| formula | system | method | remark | initial-state indium 1s core-electron binding energy minus its mean value in the film without defects [eV] | initial-state ΔBE(In 1s) vs. the same atom without the defect [eV] |
|---|---|---|---|---|---|
| amorphous InGaZnO4 (a-InGaZnO4) | In atom (bonded to 5 O; 2.62 Å from the defect) at interstitial H (charge -1; as a hydroxyl; nearest metals Ga at 2.3 Å, Ga at 2.4 Å, Zn at 2.4 Å, In at 2.6 Å and Zn at 2.7 Å) | DFT-r2SCAN | not checked against measurements; a learned potential made the glass; it may ionize in a larger cell; metals trap two of the electrons, and in HSE06 such forms are almost never as stable as charge +1; includes a lasting rearrangement of the glass; without the cell's charged background, about 0.2 eV higher per unit of positive charge; with the core hole its sign may differ | 0.15 | 0.43 |